Calculations on Zr2Co2SnTe (space group R3m) with r²SCAN+rVV10 yield a ρ of 8.17 g cm⁻³, an energy relative to competing phases of 16 meV/atom and an energy of cohesion of 5.31 eV/atom.
Calculations on cubic BaSnO3 (space group Pm-3m) with HSE yield a heat of formation of -2.25 eV/atom.
With r²SCAN+rVV10, we obtain for orthorhombic ZnSnN2 (space group Pna21) a bulk modulus B_0 of 155 GPa.
With r²SCAN, we obtain for MgRh2S4 (space group Fd-3m) a rigidity modulus of 39 GPa and a Young's modulus of 103 GPa.
Calculations on AlGeO3 (space group P-31m) with r²SCAN0 yield a calculated energy band gap of 6.47 eV.
With Boltzmann equation in the hybrid HSE06, we obtain for K2Ba4Sn7Sb2O24 (space group P-1) (temperature: 300) an average lattice thermal conductivity at 300 K from the Boltzmann transport equation (HSE06) of 3.29 W/mK, a κ_L along the lowest-κ direction at 300 K (HSE06, BTE) of 1.53 W/mK, a κ_L anisotropy (max/min) at 300 K from the HSE06 phonon BTE of 3.32, a mode-averaged relative phonon linewidth ⟨Γ/ω⟩ (HSE06 + BTE, 300 K) of 2.02 % and a HSE06 BTE fraction of phonon thermal conductivity arising from intermode tunneling at 300 K of 10.20 %.
With r²SCAN, we obtain for Sr5P3H (space group P63/mcm) an optical dielectric constant calculated with r2SCAN of 7.30.
Calculations on RhBO3 (space group Cmcm) with r²SCAN yield a rigidity modulus of 84 GPa and a Young's modulus of 221 GPa.